r2SCAN+rVV10 predicts that gadolinium-doped tetragonal ZrO2 (space group P42/nmc) with Gd on 6.25% of its cation sites and compensating vacancies on 1.56% of its O sites (epitaxially strained to the (001) plane of the polar phase at +2% biaxial strain, in its own lowest-energy orientation, single Zr30Gd2O63 SQS) (remark: the tetragonal cell is distorted, and is tetragonal only on average) has an average Born effective charge of Gd of 4.03 e, an average Born effective charge of Zr of 5.31 e and an average Born effective charge of O of -2.66 e.

r2SCAN+rVV10 gives gadolinium-doped tetragonal Hf0.5Zr0.5O2 (space group P42/nmc) with Gd on 6.25% of its cation sites and compensating vacancies on 1.56% of its O sites (fully relaxed, single Hf15Zr15Gd2O63 SQS) (remark: the tetragonal cell is distorted, and is tetragonal only on average; the cell is held, and may deform if free; the atoms moved further after the cell was relaxed, which leaves some stress) an average Born effective charge of Gd of 4.04 e, an average Born effective charge of Hf of 5.25 e, an average Born effective charge of Zr of 5.39 e and an average Born effective charge of O of -2.66 e.

r2SCAN+rVV10 gives gadolinium-doped tetragonal ZrO2 (space group P42/nmc) with Gd on 12.5% of its cation sites and compensating vacancies on 3.12% of its O sites (epitaxially strained to the (111) plane of the polar phase at 0% biaxial strain, in its own lowest-energy orientation, single Zr28Gd4O62 SQS) (remark: the tetragonal cell is distorted, and is tetragonal only on average) an average Born effective charge of Gd of 4.04 e, an average Born effective charge of Zr of 5.38 e and an average Born effective charge of O of -2.69 e.

r2SCAN+rVV10 gives polar orthorhombic (space group No. 29) Hf0.5Zr0.5O2 co-substituted with Gd (6.25% of cation sites) and Ga (6.25% of cation sites) plus compensating O-site vacancies (3.12% of O sites) (fully relaxed, single Hf14Zr14Gd2Ga2O62 SQS) an average Born effective charge of Gd of 4.04 e, an average Born effective charge of Hf of 5.17 e, an average Born effective charge of Zr of 5.28 e, an average Born effective charge of Ga of 3.48 e and an average Born effective charge of O of -2.60 e.

r2SCAN+rVV10 predicts that gadolinium-doped tetragonal Hf0.5Zr0.5O2 (space group P42/nmc) with Gd on 6.25% of its cation sites and compensating vacancies on 1.56% of its O sites (epitaxially strained to the (111) plane of the polar phase at 0% biaxial strain, in its own lowest-energy orientation, single Hf15Zr15Gd2O63 SQS) (remark: the tetragonal cell is distorted, and is tetragonal only on average) has an average Born effective charge of Gd of 4.02 e, an average Born effective charge of Hf of 5.25 e, an average Born effective charge of Zr of 5.37 e and an average Born effective charge of O of -2.66 e.

r2SCAN+rVV10 predicts that polar orthorhombic (Pca21) HfO2 with Gd on 6.25% of the cation sites and compensating vacancies on 1.56% of the O sites ((111) film at +1% biaxial strain, one quasi-random Hf30Gd2O63 cell) has an average Born effective charge of Gd of 4.01 e, an average Born effective charge of Hf of 5.17 e and an average Born effective charge of O of -2.59 e.

r2SCAN+rVV10 predicts that polar orthorhombic (Pca21) Hf0.5Zr0.5O2 with Gd on 12.5% of the cation sites and compensating vacancies on 3.12% of the O sites ((111) film at -2% biaxial strain, one quasi-random Hf14Zr14Gd4O62 cell) has an average Born effective charge of Gd of 4.01 e, an average Born effective charge of Hf of 5.17 e, an average Born effective charge of Zr of 5.28 e and an average Born effective charge of O of -2.62 e.

r2SCAN+rVV10 gives monoclinic (P21/c) Hf0.5Zr0.5O2 with Gd on 12.5% of the cation sites, Ge on 6.25% of the cation sites and compensating vacancies on 3.12% of the O sites (stress-free, one quasi-random Hf13Zr13Gd4Ge2O62 cell) (remark: the cell is held, and may deform if free) an average Born effective charge of Gd of 4.01 e, an average Born effective charge of Hf of 5.09 e, an average Born effective charge of Zr of 5.20 e, an average Born effective charge of Ge of 4.18 e and an average Born effective charge of O of -2.55 e.

r2SCAN+rVV10 predicts that polar orthorhombic (space group No. 29) Hf0.5Zr0.5O2 co-substituted with Gd (12.5% of cation sites) and Ce (6.25% of cation sites) plus compensating O-site vacancies (3.12% of O sites) (fully relaxed, single Hf13Zr13Gd4Ce2O62 SQS) (remark: the polar phase is strongly distorted; a more distorted form of the stress-free polar phase is lower) has an average Born effective charge of Gd of 4.06 e, an average Born effective charge of Hf of 5.23 e, an average Born effective charge of Zr of 5.34 e, an average Born effective charge of Ce of 5.36 e and an average Born effective charge of O of -2.65 e.